Computed values

formula; space group; case; method; remark; surface energy [J/m2]; lab value
MgLuLi2(110) surface; Fm-3m; 5.0 Å thick film; DFT (PBE); -; 0.62; -
FeCoNi(11-20) surface; P3m1; 6.1 Å thick film; SevenNet-0 (machine-learned potential); -; 1.97; -
MgCd2Te3(11-20) surface; P3m1; 7.0 Å thick film; PBE+D3(BJ); doubtful: it includes the strain energy of another functional's geometry; 0.48; -
GaAlO3(0001) surface; R-3; 4.4 Å thick film; DFT (PBEsol); -; 1.21; -
L12 hafnium trialuminide(111) surface; -; 11.7 Å thick film; DFT (PBE); doubtful: it includes the strain energy of another functional's geometry; 0.94; -
Na3SbS4; I-43m; (001) surface, 17.8 Å film; DFT (LDA); doubtful: it includes the strain energy of another functional's geometry; 0.41; -
InGaS3; R3c; (11-20) surface, 6.4 Å film; r2SCAN+D3(BJ)-ATM; doubtful: it includes the strain energy of another functional's geometry; 0.49; -
Hf2TaC3(100) surface; C2/m; 6.8 Å thick film; DFT (PBEsol); -; 1.90; -
HfZrN2(110) surface; P4/mmm; 6.8 Å thick film; WC; doubtful: it includes the strain energy of another functional's geometry; 1.65; -
Al2NP; P3m1; (11-20) surface, 15.7 Å film; PW91; doubtful: it includes the strain energy of another functional's geometry; 0.18; -
Sr3P4(010) surface; Fdd2; 8.6 Å thick film; DFT (r2SCAN); -; 0.60; -
VPtNi; Imm2; (110) surface, 4.3 Å film; DFT (PBE); -; 1.87; -
hexagonal tantalum disilicide(0001) surface; -; 6.6 Å thick film; PET-OMAD-S (machine-learned potential); -; 2.28; -
MnP-type PdSn(100) surface; -; 12.3 Å thick film; DFT (r2SCAN); -; 1.31; -
InAl2N3; Cmc21; (110) surface, 4.9 Å film; PW91; doubtful: it includes the strain energy of another functional's geometry; 1.99; -
NaCuO2; C2/m; (010) surface, 8.3 Å film; WC; doubtful: it includes the strain energy of another functional's geometry; 1.70; -
BaNi2As2; C2/m; (010) surface, 8.4 Å film; PET-OMat-S (machine-learned potential); -; 0.54; -
antifluorite diiridium phosphide(111) surface; -; 9.7 Å thick film; DFT (PBE); -; 1.82; -
α-ThSi2-type lanthanum disilicide(100) surface; -; 6.4 Å thick film; DFT (PBE); doubtful: it includes the strain energy of another functional's geometry; 0.99; -
diindium trioxide (In2O3); C2/m; (110) surface plane, 6.4 Å thick film; rev-vdW-DF2; doubtful: it includes the strain energy of another functional's geometry; 0.99; -
orthorhombic strontium zirconium trioxide(100) surface; Pnma; 11.6 Å thick film; optB88-vdW; doubtful: it includes the strain energy of another functional's geometry; 1.48; -
WAlN2(11-20) surface; P3m1; 8.9 Å thick film; DFT (r2SCAN); doubtful: it includes the strain energy of another functional's geometry; 1.34; -
rutile titanium(IV) oxide(100) surface; P42/mnm; 11.5 Å thick film; PW91; doubtful: it includes the strain energy of another functional's geometry; 0.67; TiO2 (rutile, P42/mnm): mean surface energy 2.2 J/m² (calorimetry)
SnGeS2(010) surface; Cm; 4.0 Å thick film; vdW-DF2; doubtful: it includes the strain energy of another functional's geometry; 0.18; -
rutile WO2; P42/mnm; (001) surface, 5.3 Å film; PET-OMAD-S (machine-learned potential); -; 1.54; -
W2MoSi6; C222; (001) surface, 6.6 Å film; revPBE; doubtful: it includes the strain energy of another functional's geometry; 1.93; -
InAl2Sb3(11-20) surface; P3m1; 8.9 Å thick film; PET-MAD-S 1.6 (machine-learned potential); -; 0.57; -
BaCd2Sb2(11-20) surface; P-3m1; 9.7 Å thick film; MACE-MPA-0 (machine-learned potential); -; 0.43; -
NbWTi2O8; Immm; (001) surface, 3.4 Å film; SevenNet-l3i5 (machine-learned potential); -; 0.97; -
ilmenite sodium metaantimonate(10-11) surface; -; 13.5 Å thick film; DFT (PBE); -; 0.92; -
PtNiSi2(110) surface; P4mm; 4.6 Å thick film; DFT (PBE); doubtful: it includes the strain energy of another functional's geometry; 0.82; -
dicobalt carbide (Co2C); Pnnm; (100) surface plane, 4.3 Å thick film; DFT (PBEsol); -; 2.75; -